Crystal, Case, Method, Remark, ¹⁷O QCC (C_Q) [MHz]
low-density amorphous InGaZnO4 (4.75 g/cm³), "O atom (bonded to 2 In and 1 Ga at 1.83 to 2.21 Å), defect-free quenched configuration #8", LAK on r2SCAN geometries, such values missed their lab check; a learned potential made the glass, 4.69